Calculated properties

An O atom (bonded to 3 In and 1 Ga; 3.98 Å from the defect) at an O vacancy (charge +2; the missing O was bonded to 2 In and 2 Zn; nearest metals In at 2.2 Å, In at 2.4 Å, Zn at 2.7 Å, Zn at 2.9 Å and Zn at 3.1 Å) in a-InGaZnO4 (cooling rate 270 K/ps) was studied in r²SCAN (remark: such values missed their lab check; a learned potential made the glass), where its nuclear quadrupole coupling constant C_Q of ¹⁷O equals 2.50 MHz and its asymmetry parameter of the nuclear quadrupole interaction equals 0.67.